DFT-HSE06 run on Cu2SiSe3 (Cc) finished: calculated least direct gap = 1.45 eV, calculated band gap with spin-orbit coupling = 1.41 eV
DFT-HSE06 run on K2HgGeTe4 (I-42m) finished: calculated least direct gap = 1.20 eV, calculated band gap with spin-orbit coupling = 0.85 eV
DFT-HSE06 run on Hg2MgSe3 (Cc) finished: calculated least direct gap = 1.05 eV, calculated band gap with spin-orbit coupling = 0.93 eV
DFT-HSE06 run on double perovskite TaLa2NaO6 finished: calculated least direct gap = 5.85 eV
DFT-HSE06 run on hafnium tungstate (HfW2O8) (P2/c) finished: calculated least direct gap = 5.00 eV, calculated band gap with spin-orbit coupling = 4.84 eV, density = 8.05 g/cm³, energy above competing phases = 60 meV/atom
DFT-HSE06 run on ZnSiSb2 (I-42d) finished: calculated least direct gap = 1.40 eV, calculated band gap with spin-orbit coupling = 0.97 eV
DFT-HSE06 run on Nb2Ca3O8 (R-3m) finished: calculated least direct gap = 5.84 eV, calculated band gap with spin-orbit coupling = 5.84 eV
DFT-HSE06 run on CuC2H4SI (P-1) finished: calculated least direct gap = 3.88 eV
DFT-HSE06 run on lutetium orthotantalate (LuTaO4) (P2/c) finished: calculated least direct gap = 6.16 eV, calculated band gap with spin-orbit coupling = 6.02 eV, density = 9.39 g/cm³, energy above competing phases = -60 meV/atom; vs experiment: LuTaO4 (phase not stated): density 9.75 g/cm³
DFT-HSE06 run on AlCuP2S6 (P2_1/c) finished: calculated least direct gap = 3.49 eV
DFT-HSE06 run on InZnAsTe (Pmn2_1) finished: calculated least direct gap = 1.14 eV, calculated band gap with spin-orbit coupling = 0.93 eV, density = 5.53 g/cm³, energy above competing phases = 11 meV/atom
r2SCAN+U run on TaFeMn2O6 (R3) finished: calculated least direct gap = 1.92 eV